First-principles data

* alpha-aluminium oxide (space group R-3c), Se<sub>O</sub> center: r2SCAN with HSE06 band edges (remark: a charge may not be stable; an unsure finite-size correction; the carriers may be the host's own; the host's gap may be too narrow) transition level ε(5+/6+) measured from the VBM 0.21 eV, transition level ε(5+/6+) measured down from the CBM 7.90 eV
* alpha-aluminum trifluoride, Ru<sub>Al</sub> center: r2SCAN with HSE06 band edges (remark: less sure for a partly filled d or f shell; an unsure finite-size correction; the host's gap may be too narrow) transition level ε(1+/2+) measured from the VBM 1.79 eV, transition level ε(1+/2+) measured down from the CBM 8.73 eV
* Si-for-Ga substitution in a freestanding monolayer of GaSe: rev-vdW-DF2 (remark: a carrier spreads over the cell; one charge is never the lowest in HSE06 (negative U); its spin or shape changed in this method; such values missed their lab check) transition level ε(0/1+) measured from the VBM 1.46 eV, transition level ε(0/1+) measured down from the CBM 0.40 eV, absolute (+1/0) transition level (vacuum level = 0) -4.56 eV, transition level ε(1−/0) measured from the VBM 1.89 eV, transition level ε(1−/0) measured down from the CBM -0.03 eV, absolute (0/-1) transition level (vacuum level = 0) -4.13 eV
* Ni adatom on freestanding monolayer 1T-SnSe<sub>2</sub>: DFT-HSE06 (remark: the defect holds the carrier little better than the perfect sheet does; such values missed their lab check) transition level ε(1+/2+) measured from the VBM -0.52 eV, transition level ε(1+/2+) measured down from the CBM 2.04 eV, absolute (+2/+1) transition level (vacuum level = 0) -7.10 eV
* zinc-blende gallium(III) arsenide, Fe<sub>Ga</sub> center: DD-RSH-CAM (remark: spin-orbit coupling matters here, and is left out; less sure for a partly filled d or f shell; this method missed its lab check) transition level ε(1−/0) measured from the VBM 0.42 eV, transition level ε(1−/0) measured down from the CBM 1.16 eV; vs observed: GaAs (F-43m): defect level above the valence band = 0.52 eV (for Fe, deep acceptor, Ga site), defect level below the conduction band = 0.85 eV (for Fe, 218 K, acceptor, substitutional, DLOS)
* monoclinic ZrO2 (space group P21/c), Ce on Zr's site: DFT-HSE06 (remark: less sure for a partly filled d or f shell; the host's gap may be too narrow; not checked against measurements) transition level ε(1−/0) measured from the VBM 3.57 eV, transition level ε(1−/0) measured down from the CBM 1.69 eV
* beta-trisilicon tetranitride (space group P6<sub>3</sub>/m), Ir<sub>Si</sub> center, net spin 0 μB at charge +1 and 1 μB at charge 0: DD-r2SCAN transition level ε(0/1+) measured from the VBM 2.05 eV, transition level ε(0/1+) measured down from the CBM 4.90 eV
* hexagonal La2O3 (space group P-3m1), Zn on La's site, net spin 3 μB at charge +2 and 2 μB at charge +1: DFT-HSE06 (remark: the same atoms are lower as another defect; the spin is unsure; the host itself traps this carrier about as well) transition level ε(1+/2+) measured from the VBM 0.53 eV, transition level ε(1+/2+) measured down from the CBM 4.71 eV
* alpha-quartz SiO2 (space group P3221), vacancy of O, net spin 1 μB at charge +1 and 0 μB at charge 0, in a metastable form at charge 0: DD-r2SCAN (remark: one charge is never the lowest (negative U)) transition level ε(0/1+) measured from the VBM 6.91 eV, transition level ε(0/1+) measured down from the CBM 3.67 eV
* indium gallium zinc oxide (space group P2/m), N<sub>O</sub>–N<sub>O</sub> complex, with its cations ordered, in its lowest form at each charge: DFT-HSE06 (remark: the pair may not be bound; not checked against measurements) transition level ε(2−/1−) measured from the VBM 2.35 eV, pressure coefficient of ε(-1/-2) − E<sub>V</sub> -8 meV/GPa, pressure coefficient of E<sub>C</sub> − ε(-1/-2) 31 meV/GPa
* cubic dysprosium(III) oxide, Mo<sub>i</sub> center: r2SCAN with HSE06 band edges (remark: a lower state may be missing; less sure for a partly filled d or f shell; an unsure finite-size correction; a charge may not be stable; the host's gap may be too narrow) transition level ε(4+/5+) measured from the VBM 1.30 eV, transition level ε(4+/5+) measured down from the CBM 4.16 eV, transition level ε(3+/4+) measured from the VBM 1.44 eV, transition level ε(3+/4+) measured down from the CBM 4.01 eV
* monoclinic hafnium dioxide, Sn<sub>Hf</sub> center, net spin 0 μB at charge 0 and 1 μB at charge -1: DFT-HSE06 (remark: one charge is never the lowest (negative U)) transition level ε(1−/0) measured from the VBM 4.79 eV, transition level ε(1−/0) measured down from the CBM 0.93 eV
* one additional Ru atom in an amorphous borosilicate network with four B atoms per 15 Si atoms, mean over cells' lowest sites: PBEsol on r2SCAN geometries (remark: not checked against measurements; the glass is a bond-switching model; this method may prefer other sites) transition level ε(1+/2+) measured from the VBM 1.20 eV
* an extra Ag atom in amorphous SiO2, mean over cells' lowest sites: DD-PBE0 on r2SCAN geometries (remark: not checked against measurements; a learned potential made the glass) transition level ε(0/1+) measured from the VBM 6.99 eV, transition level ε(1−/0) measured from the VBM 8.35 eV
* tritantalum pentanitride (space group Cmcm), Y<sub>Ta</sub> center, on the 4c site with 6 N neighbours at a mean 2.08 Å: G0W0 from r2SCAN + r2SCAN relaxation energies (remark: a charge may not be stable; less sure for a partly filled d or f shell; not converged with the cell's size; not checked against measurements) transition level ε(3+/4+) measured from the VBM 0.14 eV
* 4H-carborundum, Tc<sub>Si</sub> center, on the hexagonal site of Si, net spin 1 μB at charge 0 and 0 μB at charge -1: DD-r2SCAN transition level ε(1−/0) measured from the VBM 2.60 eV, transition level ε(1−/0) measured down from the CBM 0.90 eV
* Sn on O's site in free-standing monolayer SnO: dielectric-dependent range-separated hybrid r2SCAN (remark: the same atoms are lower as another defect; such values missed their lab check) transition level ε(0/1+) measured from the VBM 2.15 eV, transition level ε(0/1+) measured down from the CBM 3.47 eV, absolute (+1/0) transition level (vacuum level = 0) -4.90 eV, transition level ε(1−/0) measured from the VBM 3.08 eV, transition level ε(1−/0) measured down from the CBM 2.54 eV, absolute (0/-1) transition level (vacuum level = 0) -3.97 eV
* isolated Ni adatom on an unsupported InSe monolayer: dielectric-dependent range-separated hybrid r2SCAN (remark: the same atoms are lower as another defect; such values missed their lab check) transition level ε(0/1+) measured from the VBM 2.13 eV, transition level ε(0/1+) measured down from the CBM 1.05 eV, absolute (+1/0) transition level (vacuum level = 0) -4.82 eV, transition level ε(1−/0) measured from the VBM 2.50 eV, transition level ε(1−/0) measured down from the CBM 0.68 eV, absolute (0/-1) transition level (vacuum level = 0) -4.45 eV
* one N atom replacing one O atom in amorphous In-Zn oxide (In:Zn atomic ratio 1:1), at an O site originally bonded to Zn at 1.96 Å, In at 2.09 Å, In at 2.14 Å, Zn at 2.22 Å: DFT-HSE06 (remark: a learned potential made the glass; not checked against measurements, and a related check on crystals missed; one site in one model; includes a lasting rearrangement of the glass) transition level ε(1−/1+) measured from the VBM 1.85 eV
* FeSi-type RuSi (space group P213), F on Si's site: r2SCAN with HSE06 band edges (remark: an unsure finite-size correction; spin-orbit coupling matters here, and is left out; may be too deep; a charge may not be stable; this method missed its lab check) transition level ε(1−/0) measured from the VBM 0.46 eV, transition level ε(1−/0) measured down from the CBM 0.28 eV
* Li interstitial within a freestanding 2H-MoTe<sub>2</sub> monolayer: r2SCAN+rVV10 + spin-orbit coupling (remark: the same atoms are lower as another defect; such values missed their lab check) transition level ε(0/1+) measured from the VBM -0.29 eV, transition level ε(0/1+) measured down from the CBM 1.33 eV, absolute (+1/0) transition level (vacuum level = 0) -5.24 eV, transition level ε(1−/0) measured from the VBM 0.93 eV, transition level ε(1−/0) measured down from the CBM 0.11 eV, absolute (0/-1) transition level (vacuum level = 0) -4.01 eV
* interstitial O in a non-crystalline In-Ga-Zn mixed oxide (In:Ga:Zn = 3:1:1 by moles of metal), at a site where it rests at charge 0 as a peroxide ion, with O bonded to In at 2.23 Å, In at 2.26 Å, and O bonded to In at 2.08 Å, Ga at 2.14 Å: DFT-r2SCAN (remark: a learned potential made the glass; not checked against measurements, and a related check on crystals missed; one site in one model) transition level ε(2−/0) measured from the VBM 1.23 eV
* N2 on S's site in free-standing monolayer 2H-WS2: DFT-HSE06 (remark: the same atoms are lower as another defect; a charge is only barely stable; such values missed their lab check) transition level ε(1−/0) measured from the VBM 2.29 eV, transition level ε(1−/0) measured down from the CBM 0.07 eV, absolute (0/-1) transition level (vacuum level = 0) -3.82 eV
* wurtzite AlN (space group P63mc), Hf on Al's site next to O on N's site, in its lowest form at each charge: DD-r2SCAN (remark: not checked against measurements) transition level ε(1−/0) measured from the VBM 5.38 eV, pressure coefficient of ε(0/-1) − E<sub>V</sub> 6 meV/GPa, pressure coefficient of E<sub>C</sub> − ε(0/-1) 38 meV/GPa
* tetragonal barium titanium oxide, B<sub>O</sub> center, on the 1b site with 2 Ti neighbours at a mean 2.05 Å: DD-RSH-CAM (remark: the perfect host is probably unstable at 0 K; not converged with the cell's size; a charge may not be stable) transition level ε(2−/3+) measured from the VBM 3.96 eV, transition level ε(2−/3+) measured down from the CBM 0.39 eV, transition level ε(3−/2−) measured from the VBM 4.11 eV, transition level ε(3−/2−) measured down from the CBM 0.25 eV
* GaAl7N8 (space group Cm), Hf on Al's site, an ordered alloy, on the 4b site with 4 N neighbours at a mean 1.89 Å: DFT-HSE06 (remark: spin-orbit coupling matters here, and is left out; less sure for a partly filled d or f shell; a lower state may be missing; the host's gap may be too narrow; this method missed its lab check) transition level ε(0/1+) measured from the VBM 4.75 eV, transition level ε(0/1+) measured down from the CBM 0.48 eV
* cubic indium sesquioxide, V<sub>O</sub>–V<sub>O</sub> complex, net spin 1 μB at charge +3 and 0 μB at charge +2, in a metastable form at charge +3: DD-r2SCAN (remark: one charge is never the lowest (negative U); the pair isn't bound at some charges) transition level ε(2+/3+) measured from the VBM 1.80 eV, transition level ε(2+/3+) measured down from the CBM 1.72 eV
* cubic indium(III) arsenide (space group F-43m), Si<sub>i</sub> center: DD-RSH-CAM + a hydrogenic model with r2SCAN's band mass (remark: a lower state may be missing; spin-orbit coupling matters here, and is left out; this method missed its lab check) transition level ε(1+/2+) measured from the VBM 0.52 eV, transition level ε(1+/2+) measured down from the CBM 0.01 eV, transition level ε(0/1+) measured from the VBM 0.53 eV, transition level ε(0/1+) measured down from the CBM 0.00 eV
* an adatom of Te on free-standing monolayer 2H-WTe2: rev-vdW-DF2 (remark: such values missed their lab check) transition level ε(1−/0) measured from the VBM 1.52 eV, transition level ε(1−/0) measured down from the CBM -0.42 eV, absolute (0/-1) transition level (vacuum level = 0) -3.38 eV
* disilicon dinitride oxide (space group Cmc2<sub>1</sub>), Cu<sub>i</sub> center: DD-RSH-CAM (remark: a lower state may be missing; the carriers may be the host's own; less sure for a partly filled d or f shell; the host's gap may be too wide; this method missed its lab check) transition level ε(1−/1+) measured from the VBM 6.16 eV, transition level ε(1−/1+) measured down from the CBM 1.95 eV
* ordered PbZr<sub>0.5</sub>Ti<sub>0.5</sub>O<sub>3</sub> (space group R3m), Si<sub>O</sub> center, on the 9b site with 1 Ti + 1 Zr neighbours at a mean 2.05 Å: DFT-HSE06 (remark: the host's gap is unsure) transition level ε(2+/4+) measured from the VBM 2.85 eV, transition level ε(2+/4+) measured down from the CBM 1.08 eV, transition level ε(2−/2+) measured from the VBM 2.99 eV, transition level ε(2−/2+) measured down from the CBM 0.94 eV
* C interstitial within a freestanding 2H-MoS<sub>2</sub> monolayer: DFT-HSE06 (remark: the same atoms are lower as another defect; a charge is only barely stable; such values missed their lab check) transition level ε(1+/2+) measured from the VBM 0.33 eV, transition level ε(1+/2+) measured down from the CBM 1.89 eV, absolute (+2/+1) transition level (vacuum level = 0) -6.05 eV, transition level ε(0/1+) measured from the VBM 0.36 eV, transition level ε(0/1+) measured down from the CBM 1.86 eV, absolute (+1/0) transition level (vacuum level = 0) -6.02 eV